DFT results

MnGeO3(SO4) (P-3, #147) by r2SCAN+rVV10 -> cell volume per atom 10.5 A^3/atom
ZnO by r2SCAN meta-GGA -> density ρ 5.70 g cm⁻³, energy relative to competing phases -968 meV/atom, E_coh per atom 3.77 eV per atom; vs lab value: density = 5.68 g/cm³ (hexagonal (6mm), single crystal), cohesive energy = 174 kcal/mol
Rb2PbTi2O6 (I4/mmm) by r2SCAN meta-GGA -> calculated minimum vertical gap between the valence and conduction bands 2.50 eV
Pb3O2(OH)2 (P-421c, #114) by HSE06 hybrid DFT -> calculated minimum vertical gap between the valence and conduction bands 3.86 eV
Hf2RuOs (Fm-3m, #225) by r2SCAN meta-GGA -> E_f -0.82 eV per atom
Ca5Pb2O8 (Immm, #71), (013) slab by r2SCAN meta-GGA -> surface energy γ 0.99 J/m2
W4SbAs2Se8 (P-1, #2) by HSE06 hybrid DFT -> calculated minimum vertical gap between the valence and conduction bands 1.54 eV, calculated electronic band gap E_g with SOC included 1.08 eV
Y2Pd (I4/mmm), (107) surface by r2SCAN meta-GGA -> electron work function 3.07 eV
GaAl3N4 (P63mc, #186), Cu(i) center by the study of a defect (r2SCAN, against HSE06's band edges, with one trapped carrier's self-interaction removed) -> ΔH_f of the defect at E_F = E_VBM + E_g/2 in its most favorable growth limit 4.75 eV, formation energy of interstitial Cu at mid-gap, referenced to elemental Cu 4.70 eV
TiTaTe4 (P2/m, #10) by r2SCAN+rVV10 -> calculated VBM–CBM gap 0.00 eV
BiAlWO6 (P21/c, #14) by r2SCAN meta-GGA -> bulk modulus K 131 GPa
AgMg3Pd(PO4)3 (C2/c, #15) by G₀W₀@r2SCAN (with r2SCAN's spin-orbit coupling added) -> calculated direct bandgap E_g,dir (G0W0 with SOC) 3.65 eV, smallest vertical gap minus band gap by single-shot GW including spin-orbit effects 0.02 eV
KPr3C2Te3 (C2221, #20) by r2SCAN+rVV10 -> cell volume per atom 29.5 A^3/atom
SrLa2IrO6 (P21/c, #14) by r2SCAN meta-GGA -> E_f -2.70 eV per atom
SrHf(AsO4)2 (C2/m, #12) by r2SCAN meta-GGA -> cell volume per atom 14.8 A^3/atom
Zn7Ni8Mn(CN)32 (P-42m, #111) by r2SCAN meta-GGA (remark: the magnetic order is undecided) -> net magnetization 0.06 Bohr magnetons per atom
Ga(OH)2Cl (C2/c) by r2SCAN meta-GGA -> density ρ 2.39 g cm⁻³, energy relative to competing phases 8 meV/atom, E_coh per atom 3.83 eV per atom
Pd6InBi11 (Pmm2) by r2SCAN meta-GGA -> net magnetization 0.00 Bohr magnetons per atom
Ag7Hg2 (P-3m1, #164) by r2SCAN meta-GGA -> E_f 0.04 eV per atom
ZnInAl2AsSe4 (P1, #1) by r2SCAN+rVV10 -> cell volume per atom 24.8 A^3/atom
Sr5Ir16O32 (Cm, #8) by r2SCAN meta-GGA (remark: the magnetic order is undecided) -> net magnetization 0.00 Bohr magnetons per atom
V5O12 (C2, #5) by r2SCAN+U -> calculated VBM–CBM gap 0.44 eV
Ti4W6O25 (Cmc21) by r2SCAN+U -> cell volume per atom 17.0 A^3/atom
Ti2NiPt (Pmmn) by r2SCAN meta-GGA (remark: the magnetic order is undecided) -> max. atomic moment 0.25 μ_B, saturation magnetic polarisation J_s 0.00 T, spin polarization ratio at the Fermi energy (absolute value) 0.00 %, energy by which FM order is favored over the best competing order -4 meV per magnetic atom